Simulation summary

SnGe(PO4)2 in C2/m / r²SCAN / mean Bader basin volume (Sn): 20.2 Å³ / mean Bader basin volume (Ge): 5.7 Å³ / mean Bader basin volume (P): 2.8 Å³ / mean Bader basin volume (O): 14.3 Å³
monoclinic TiNaCsS3 in C2/c, no. 15 / r2SCAN+rVV10 / mean Bader basin volume (Cs): 36.8 Å³ / mean Bader basin volume (Na): 9.4 Å³ / mean Bader basin volume (Ti): 9.7 Å³ / mean Bader basin volume (S): 33.5 Å³
ErMgSn in I4/mmm / r²SCAN / mean Bader basin volume (Er): 19.1 Å³ / mean Bader basin volume (Mg): 10.0 Å³ / mean Bader basin volume (Sn): 45.0 Å³
tetragonal GaZn5Ag4 in P4/mmm, no. 123 / r²SCAN / mean Bader basin volume (Ag): 17.6 Å³ / mean Bader basin volume (Zn): 13.8 Å³ / mean Bader basin volume (Ga): 17.2 Å³
tetragonal Al2Ir3Mg in P4/mmm, no. 123 / r²SCAN / mean Bader basin volume (Mg): 4.7 Å³ / mean Bader basin volume (Ir): 23.2 Å³ / mean Bader basin volume (Al): 4.2 Å³
monoclinic SrCsAsS4 in P21/m, no. 11 / r2SCAN+rVV10 / mean Bader basin volume (Cs): 38.4 Å³ / mean Bader basin volume (Sr): 19.0 Å³ / mean Bader basin volume (As): 13.8 Å³ / mean Bader basin volume (S): 33.3 Å³
monoclinic CuV in P21/m, no. 11 / r²SCAN / mean Bader basin volume (V): 11.3 Å³ / mean Bader basin volume (Cu): 14.0 Å³
rhombohedral Fe8TaSc3 in R3m, no. 160 / r²SCAN / mean Bader basin volume (Sc): 10.8 Å³ / mean Bader basin volume (Ta): 17.5 Å³ / mean Bader basin volume (Fe): 15.1 Å³
orthorhombic Nb3U2Ge4 in Pnma, no. 62 / r²SCAN / mean Bader basin volume (U): 21.4 Å³ / mean Bader basin volume (Nb): 16.3 Å³ / mean Bader basin volume (Ge): 20.1 Å³
triclinic ZnRaP2O7 in P-1, no. 2 / r²SCAN / mean Bader basin volume (Ra): 27.2 Å³ / mean Bader basin volume (Zn): 10.2 Å³ / mean Bader basin volume (P): 2.8 Å³ / mean Bader basin volume (O): 15.4 Å³
orthorhombic Pt2Rh2Zr7 in Imm2, no. 44 / r²SCAN / mean Bader basin volume (Zr): 16.5 Å³ / mean Bader basin volume (Rh): 27.1 Å³ / mean Bader basin volume (Pt): 28.4 Å³
InNbF6 in R-3m / r²SCAN / mean Bader basin volume (In): 31.5 Å³ / mean Bader basin volume (Nb): 8.4 Å³ / mean Bader basin volume (F): 16.3 Å³